Calculated properties

r2SCAN ΔSCF on r2SCAN+rVV10 geometries predicts that a B atom (in BCl2; bonded to 2 Cl, and to N of the surface) of the adsorbed product of the step N-H* + BCl3 → N-BCl2* + HCl on β-Si3N4 (0001) with surface densities of 6.0 nm⁻² for NH2 and 6.0 nm⁻² for NH (coverage 0.67 per nm²) (remark: its lab check passed, but had no case like this; the product may have lower forms; less sure, as electrons probably drifted into a level that the hole pulls down) has a B 1s core ionization energy (relative to the vacuum level of the surface with no adsorbate, calibrated using one experimental peak) of 196.22 eV.